Computed values

Bi₂SbAsS₃Te₃, sheet
functional: DFT-LDA
remark: doubtful: the cell and its end members may not have kept one structure
mixing energy relative to isostructural Bi₂Sb₂S₃Te₃ and Bi₂As₂S₃Te₃ sheets: 2.243 meV/atom